Computed values

Crystal	Symmetry	Case	Functional	Remark	Result	observed
NiPd7Cu2	Amm2	-	GGA-PBEsol	-	mixing energy relative to Pd4Cu and Ni4Cu in the I4/mmm structure 9.172 meV/atom; ν_H 0.358; aggregate compressional wave velocity V_P 4.948 km/s; S-wave velocity of the polycrystalline material 2.326 km/s; θ_D^el 326.6 K	-
Mg3N2	Ia-3	-	rev-vdW-DF2	doubtful: it includes the strain energy of another functional's geometry	E_form -0.8 eV/atom	formation enthalpy = -461.1 kJ/mol, or -0.9558 eV/atom (298 K)
Sr2PtZn	Amm2, orthorhombic	-	r²SCAN	-	E_form -0.6 eV/atom	-
Y2Ir4Ge3Si	P-4m2	neutral Y vacancy, 40-atom cell	r²SCAN	-	density of states N(E) averaged over approximately E_F ± 0.4 eV 0.477 states/eV per atom	-